First-principles data

formula, case, functional, remark, "binding energy of occupied level 1 (counted from the highest, with levels of like energy grouped) [eV]", "binding energy of occupied level 2 (counted from the highest, with levels of like energy grouped) [eV]", "binding energy of occupied level 3 (counted from the highest, with levels of like energy grouped) [eV]", "binding energy of occupied level 4 (counted from the highest, with levels of like energy grouped) [eV]", "binding energy of occupied level 5 (counted from the highest, with levels of like energy grouped) [eV]", "binding energy of occupied level 6 (counted from the highest, with levels of like energy grouped) [eV]"
gaseous RuHCl, name: chlorohydridoruthenium, G0W0@ωB97X-D3(BJ)//ωB97X-D3(BJ), not checked against measurements; a ground state's spin is unsure, 9.7, 9.9, 10.8, 10.9, 11.5, 11.7